Simulation summary

molybdenum monocarbide in P-6m2, vacancy-assisted Co migration, occupying the C lattice site, associated with a missing C atom by PBEsol on r2SCAN geometries (remark: the same calculation in r2SCAN missed its lab check) -> activation energy of diffusion at a fixed vacancy concentration 1.66 eV
AlMe2Cl adsorbed on bare Ag(111), coverage 0.87 per nm², intact by rev-vdW-DF2 -> shortest bond length between an Cl atom of the adsorbate and an Ag atom of the surface 2.71 Å
reaction Mo(CH3C(CH2)(CH3)N)* → Mo* + CH3C(CH2)(CH3)N* on Mo/N-terminated β-Mo2N(001) by r2SCAN+rVV10//rev-vdW-DF2 (remark: this method puts whole depositions too far uphill) -> reaction energy with each species adsorbed separately 0.43 eV
single Cr atom on free-standing graphene with a six-atom vacancy (one ring removed) whose 6 edge atoms are substituted by O by r2SCAN+rVV10 (remark: not checked against measurements; the atom falls into the opening, which then holds it; leaving the opening costs more) -> through-sheet diffusion barrier from where the atom lands 0.00 eV
La3MgBi5 in P6_3/mcm, r2SCAN-relaxed structure by r2SCAN+SOC (remark: without dispersion, so weakly bound layers or chains may lie too far apart) -> ballistic-limit conductance per cross-sectional area, current crossing the (0001) plane 0.170 ×10¹⁵ S/m², ballistic-limit conductance per cross-sectional area, current crossing the (10-10) plane 0.110 ×10¹⁵ S/m², ballistic-limit conductance per cross-sectional area, current crossing the (11-20) plane 0.110 ×10¹⁵ S/m², ballistic-limit conductance per cross-sectional area, current crossing the (10-11) plane 0.159 ×10¹⁵ S/m²
OH⁻-induced Si–Si cleavage of SiHF2-SiH3 in water (cluster model for Si), microsolvated by 3 extra waters, 1 mol/L etchant, associative route, not the most favorable path found by DLPNO-CCSD(T)/CBS//B3LYP-D4 plus ωB97M-V/SMD solvation (remark: this method missed its lab check; rough, as a constrained structure stands in for a saddle) -> activation free energy at 25 °C (largest rise from the reactants or any earlier minimum) 47.9 kJ/mol
one antimony atom on an unsupported 1H-NbS2 monolayer with a pair of sulfur vacancies stacked directly above one another in the two faces by RPBE on rev-vdW-DF2 geometries (remark: the same calculation in r2SCAN+rVV10 missed its lab check) -> −ΔE_ads at the most stable site, relative to the free atom 2.39 eV, E_TS − E_free atom for penetration through the sheet -0.90 eV, energy at the most stable site relative to an adatom on the pristine sheet -0.34 eV, E_TS for penetration vs. adatom on the pristine sheet 1.15 eV
Se–Br pair (neutral atoms, isolated), lowest electronic state found, unrestricted calculation by scalar-relativistic r2SCAN -> ⟨S^2⟩ at 2.2 Å separation 0.75
aqueous In(OH)2(H2O)-OIn(OH)2(H2O) + H2O2 reaction (In–O cleaved, etchant O–O bond preserved, In2O3 cluster model), 3 additional explicit water molecules, 1 M etchant, pathway in which the metal first binds the incoming group by LC-ωPBE-D3(BJ)/SMD//B3LYP-D4 (remark: this method missed its lab check; includes the metal's uptake of water; the metal may hold too few waters; forms with a further bridge, which can be much lower, were left out) -> G(product complex) − G(separated reactants) at 25 °C -5.1 kJ/mol
zinc-blende GaP in F-43m, Ge on P's site, charge -1, no free-carrier scattering, 1e20 defects/cm³ by HSE06 (partly with r2SCAN force constants) + T-matrix and Boltzmann transport (remark: the same calculation in r2SCAN missed its lab check on dopants that give free carriers; the defect's scattering is probably a little low) -> average inverse phonon lifetime due to defects at 0.5 THz 0.0042 ns⁻¹, average inverse phonon lifetime due to defects at 1 THz 0.083 ns⁻¹, average inverse phonon lifetime due to defects at 1.5 THz 0.63 ns⁻¹, average inverse phonon lifetime due to defects at 2 THz 4.6 ns⁻¹, average inverse phonon lifetime due to defects at 3 THz 50 ns⁻¹
monoclinic hafnium(IV) oxide, Rh atom occupying a Hf lattice site (Rh_Hf), minimum-energy configuration at every charge state by r2SCAN meta-GGA (remark: not checked against measurements) -> relaxation volume ΔV_rel of the -1 charge state, Fermi energy at the valence band edge 1.2 Å^3, defect relaxation volume in charge state -1 at E_F = E_CBM 0.3 Å^3, dE_f/dε_∥ ((001) biaxial strain, tension positive, charge state -1, E_F = E_VBM) 35 meV/%, rate of change of formation energy with axial tensile strain, stress applied along [100] only, charge -1, electron chemical potential at the valence band maximum -51 meV/%
substitutional W on Ti sites at the (011) twin boundary in C54 TiSi2, solute coverage 3.53 nm⁻², axes a < b < c by r2SCAN meta-GGA (remark: the solute's site lies off the boundary plane) -> smallest distance between an tungsten atom and any silicon atom 2.50 Å, q_Bader(W solute) 0.12 e, solute-induced expansion normal to the boundary (relative to the clean boundary) -0.03 Å
indium zinc oxide (amorphous, 2 In per 1 Zn), In atom (neighbours O at 2.05, 2.08, 2.16, 2.17 and 2.28 Å; nearest metal Zn at 3.07 Å; 2.37 Å from the defect) at interstitial H (charge +1; as a hydroxyl; nearest metals In at 2.4 Å, In at 2.7 Å, In at 2.8 Å, In at 2.9 Å and In at 3.3 Å) by LAK ΔSCF on r2SCAN geometries (remark: not checked against measurements; a learned potential made the glass; without the cell's charged background, about 0.2 eV higher per unit of positive charge) -> In 3d chemical shift in binding energy, referenced to the average of all In sites in the defect-free film 0.18 eV
Si2Cl6 on the clean rutile SnO2(110) surface, 0.78 intact molecules per nm² by r2SCAN+rVV10 (remark: at best metastable, as a reacted form is lower in r2SCAN+rVV10) -> adsorbate-induced shift of the vacuum level -0.95 eV
BaSnO3 with the perovskite structure, pseudomorphic (111) layer, equibiaxial strain +2%, crystal symmetry R-3c, pseudocubic axis convention a ≤ b ≤ c by DFT (PBEsol) (remark: not checked against measurements; functionals give different space groups) -> unit cell parameter a 4.160 Å, length of lattice vector b 4.160 Å, lattice parameter c 4.160 Å, V_cell/Z 71.93 Å^3, average cation–anion–cation bond angle between linked octahedra 171.4 deg, maximum absolute deviation of the lattice angles α, β, γ from 90° 1.2 deg
indium gallium oxide (amorphous, 1 In per 1 Ga), O atom (bonded to 2 In and 1 Ga at 1.85 to 2.15 Å) (the higher in coupling of 2 such), pristine, quenched model 4 by r2SCAN with semicore states (remark: such values missed their lab check; a learned potential made the glass) -> ¹⁷O quadrupolar coupling constant C_Q 5.23 MHz
gaseous [Ti(OH)4]2 by PBE0-D3(BJ) -> minimum Ti-O distance from the central atom to a ligand 1.799 Å, r_max(Ti–O), central atom to ligand 2.061 Å, intrinsic atomic orbital charge on the central Ti 1.60 e, net atomic charge of the central titanium atom by Bader partitioning 2.40 e, central atom–central atom distance 3.289 Å
beta-trisilicon tetranitride, vacancy–Hf defect pair (v_N–Hf_Si), charge +1, on the N site with 3 Si at 1.73 Å, atom: Hf with 4 N at 1.98 to 2.67 Å, part of the defect by PBEsol ΔSCF on r2SCAN geometries (remark: such values missed their lab check, which had only other elements; the frozen core may make Hf's shifts 10 to 20% too large) -> Hf 4f core-level shift with respect to Hf_Si in the 0 charge state 1.04 eV
fluorinated MgO(111), with 13.1 bridging F per nm², recoil ejection of MgF from the surface, kick along the outward normal to the group MgF as a whole with ligands that it shared with its neighbours, which has 3 Mg-O, 2 Mg-F and 2 F-Mg bonds to the surface and whose Mg lies 0.96 Å below the highest atom, 0.91 nm² cell at 0 K, one trajectory after a recoil of 14.01 eV by r2SCAN molecular dynamics -> restoring force on MgF at 6.94 fs 4.21 eV/Å, restoring force on MgF at 14.3 fs 2.67 eV/Å, restoring force on MgF at 21.82 fs 1.98 eV/Å, restoring force on MgF at 29.54 fs 2.13 eV/Å, restoring force on MgF at 37.98 fs 2.30 eV/Å, restoring force on MgF at 47.43 fs 2.46 eV/Å
Xe–La pair (neutral atoms, isolated), lowest-energy electronic solution found, head-on encounter, energy as E_CM by scalar-relativistic PBE0 (remark: not checked against measurements) -> minimum approach distance at an energy of 1000 eV 0.752 Å, minimum approach distance at an energy of 3000 eV 0.538 Å
single layer of SnS-type SnS, under -1% biaxial strain, relaxed from a polar initial structure by r2SCAN+rVV10 (remark: not checked against measurements) -> armchair-direction 2D stress (positive in tension) -0.32 N/m, σ_2D along the zigzag direction (tensile > 0) -0.58 N/m
BaO (rock salt), stress-free, space group Fm-3m, pseudocubic axes a ≤ b ≤ c by DFT-LDA (remark: this method missed its lab check) -> unit cell parameter a 5.439 Å, length of lattice vector b 5.439 Å, lattice parameter c 5.439 Å, V_cell/Z 40.23 Å^3
titanium(IV) carbide in Fm-3m, Ag atom occupying a C lattice site (Ag_C), chemical-potential range limited by precipitation of the pure elements or by vacancies forming spontaneously, without other compounds as competing phases by RPBE on r2SCAN geometries (remark: not checked against measurements) -> solution energy of Ag under Ti-rich conditions, relative to bulk Ag 4.46 eV, solution energy of Ag under C-rich conditions, relative to bulk Ag 4.96 eV
InGaZnO4 in P2/m, Li on Zn's site next to Sn on Ga's site, with its cations ordered, in its lowest form at each charge by HSE06 hybrid DFT (remark: the supercell may bias an open shell's anisotropy; not checked against measurements) -> dE_f/dε_∥ ((001) biaxial strain, tension positive, charge state +1, E_F = E_VBM) -17 meV/%, rate of change of formation energy with axial tensile strain, stress applied along [100] only, charge +1, electron chemical potential at the valence band maximum -11 meV/%